DFT results

CCSD(T)//ωB97X-D3(BJ) gives the dissociative (e,2e) ionization of gas-phase Ga(AsH$_{3}$) to Ga⁺ and neutral AsH$_{3}$ (remark: not checked against measurements) a 0 K thermochemical threshold energy of 6.07 eV.

B2GP-PLYP-D3(BJ)//ωB97X-D3(BJ) gives the gas-phase dissociative ionization e⁻ + SeBr2 → SeBr⁺ + Br + 2 e⁻ (remark: not checked against measurements) a 0 K thermochemical threshold energy of 11.00 eV.

r2SCAN+rVV10 predicts that a C atom (bonded to O and 2 C, and to Ru of the surface) of intact adsorbed acetone on pristine ruthenium (0001) substrate (coverage 0.99 × 10¹⁴ cm⁻²) has a length of the C–O bond of 1.40 Å, a C-C bond distance of 1.50 Å, a bond length between adsorbate C and surface Ru of 2.12 Å and a z − z(top heavy atom of the adsorbate-free surface) of 2.2 Å.

PBEsol predicts that Ba2PdP3 [P21/c] (r2SCAN structure, axes a < b < c) (remark: without dispersion, so weakly bound layers or chains may lie too far apart) has a resistivity-mean free path product ρλ in the constant-λ approximation (from the orientationally averaged conductivity) of 47.0 ×10⁻¹⁶ Ω m².

PBEsol gives La-doped wurtzite GaN with La on 33.3% of cation sites ((0001) film, -2% biaxial strain, one Ga$_{32}$La$_{16}$N$_{48}$ SQS) (remark: not checked against measurements; functionals disagree widely) a k$_{t}$^2 of 0.2 %.

r2SCAN on r2SCAN+rVV10 geometries gives one CO molecule in amorphous SiBCN with 8% H (modelled as Si28B24N54C8H10) (remark: not checked against measurements; the glass is a bond-switching model; for the intact gas, which may also react with the glass; in some cells counted from a lower form of the glass) a solution energy at the most stable site (relative to the free gas, negative if bound, median of 5 cells) of -0.16 eV.

HSE06 on r2SCAN geometries gives a Ga atom (neighbours O at 1.81, 1.85 and 1.87 Å; H at 1.62 Å; nearest metal Zn at 2.71 Å; 1.62 Å from the defect) at an O vacancy holding two H (charge +2; as one H on metal and a hydroxyl; the missing O was bonded to 2 In and 1 Ga; nearest metals Ga at 1.7 Å, In at 2.0 Å, In at 2.3 Å, In at 3.6 Å and Zn at 4.6 Å) in amorphous InGaZnO4 of low density (4.75 g/cm³) (remark: such values missed their lab check; a learned potential made the glass) a ⁷¹Ga NMR quadrupolar coupling parameter C_Q of 12.7 MHz and a η (EFG) of 0.82.

HSE06 gives tetragonal Al1 Pt3 [I4/mcm] (DFT-r2SCAN optimised crystal structure) (remark: the lattice has imaginary phonons at 295 K in one or more functionals) a G/A (ballistic) across (001) of 0.512 ×10¹⁵ S/m², a G/A (ballistic) across (100) of 0.589 ×10¹⁵ S/m², a G/A (ballistic) across (110) of 0.610 ×10¹⁵ S/m², a G/A (ballistic) across (101) of 0.586 ×10¹⁵ S/m² and a G/A (ballistic) across (111) of 0.599 ×10¹⁵ S/m².

PBEsol (partly with r2SCAN force constants) + T-matrix and Boltzmann transport gives the hydrogen interstitial in Ga1 N1 (-1 charge state, 1 × 10²⁰ defects per cm³, excluding scattering by free carriers, isotropic average) (remark: the same calculation in r2SCAN missed its lab check on dopants that give free carriers; the defect's scattering is probably a little low) a lattice thermal conductivity κ$_{L}$ at 200 K of 228 W/(m·K), a lattice thermal conductivity κ$_{L}$ at 400 K of 114 W/(m·K) and a lattice thermal conductivity κ$_{L}$ at 600 K of 77.2 W/(m·K).

PBE0-D3(BJ) gives the gas-phase reaction B(SMe)3 → B(SMe)2 + SMe a B-S bond distance to the departing ligand in the reactant complex of 1.798 Å, a total WMBO to the leaving ligand of 1.25, a relaxed force constant of the bond that breaks of 318 N/m, an atoms-in-molecules (AIM) charge on the leaving ligand in the reactant of -0.57 e and a D$_{e}$ (frozen fragment geometries) of 426 kJ mol⁻¹.

r2SCAN gives the Mo (bcc) Sigma 13 (320)[001] STGB (remark: not checked against measurements) a work of separation, W$_{sep}$ of 4.63 J/m^2.

r2SCAN+rVV10 predicts that an m-Hf$_{0.5}$Zr$_{0.5}$O$_{2}$ ($\bar{1}$11) slab in vacuum (P21/c, 8 cation layers) (Hf/Zr in alternate layers, double-sided adsorption, 4 H$_{2}$O per side, cell area 44 Å²) (remark: not checked against measurements; some molecules are loosely bound and turn easily; sensitive to the arrangement of H) has an effective co-ordination number of cation layer 7, counting inwards from the face whose vacuum level is higher of 6.8 and an effective co-ordination number of cation layer 8, counting inwards from the face whose vacuum level is higher of 6.7.

LAK on r2SCAN geometries predicts that an O atom (bonded to 4 In; 2.80 Å from the defect) at an O vacancy holding two H (charge 0; as two H on metals; the missing O was bonded to 4 In; nearest metals In at 2.1 Å, In at 2.4 Å, In at 2.7 Å, In at 2.8 Å and In at 3.5 Å) in amorphous-phase In$_{2}$O$_{3}$ (remark: such values missed their lab check; a learned potential made the glass; includes a lasting rearrangement of the glass) has a ¹⁷O C_Q of -2.28 MHz.

B3LYP-D4/C-PCM gives the breaking of the Si-C bond in a cluster model of SiC or SiCO, SiF$_{3}$-CH$_{2}$CH$_{2}$SiH$_{3}$, by H2O in the aqueous phase (model with 3 extra explicit waters, reacting associatively in pure water) (remark: this method missed its lab check) a free energy difference at 25 °C between the two points that fix the ωB97M-V barrier (upper minus lower) of 154.2 kJ mol⁻¹.

r2SCAN+rVV10 gives the reaction Zr* + 4 F* + HBr(g) → Zr vacancy + ZrF3Br(g) + HF(g) at a top Zr atom (originally bonded to already come out onto the surface, 6.4 Å from its site, and has 6 F) on fluorinated ($\bar{1}$11) surface of monoclinic ZrO$_{2}$ with 18.0 F atoms per nm² (with surface reconstruction, 1.33 nm² surface cell) (remark: this method missed its lab check on which materials etch; the surface has many rebuilt forms, and lower ones may exist; the surface is metastable, as it has a lower form) a ΔE$_{rxn}$ per atom removed (overall reaction) of 2.71 eV.

ωB97X-D3(BJ) gives gaseous PCl (name: phosphorus monochloride) a zero-point energy E$_{ZP}$ of 0.035 eV and a harmonic wavenumber (ω$_{e}$) of 571 cm⁻¹.